Simulation summary

formula	space group	case	functional	result
platinum(II) sulfide (PtS)	P42/mmc, #131	(110)-plane biaxial strain: -1.6%	r2SCAN meta-GGA	lowest zone-centre optic mode frequency (negative when imaginary) 108.6 1/cm
CaCo2Si2 (calcium cobalt silicide)	I4/mmm, #139	(001)-plane biaxial strain: +2.4%	DFT (PBEsol)	lowest zone-centre optic mode frequency (negative when imaginary) 204.6 1/cm
In4S4TeSe	C2/m, #12	-	r2SCAN meta-GGA	lowest zone-centre optic mode frequency (negative when imaginary) -55.59 1/cm
Ti2RuSi2 (titanium ruthenium silicide)	Immm, #71	(001)-plane biaxial strain: -0.8%	DFT (PBEsol)	lowest zone-centre optic mode frequency (negative when imaginary) 148.5 1/cm
intermetallic Nb3Co2Cu	P-3m1, #164	-	PET-OMat-S (machine-learned potential)	lowest zone-centre optic mode frequency (negative when imaginary) 86.18 1/cm
intermetallic Ti2WZn	Fm-3m, #225	-	DFT (PBEsol)	lowest zone-centre optic mode frequency (negative when imaginary) 157.1 1/cm; λ 0.810; 300 K electron mean free path 2.622 nm
lithium tetraselenophosphate (Li3PSe4)	I-42m, #121	-	optPBE-vdW	lowest zone-centre optic mode frequency (negative when imaginary) 53.08 1/cm
Sb2TlO4F	C2/m	-	SevenNet-0 (machine-learned potential)	lowest zone-centre optic mode frequency (negative when imaginary) 36.14 1/cm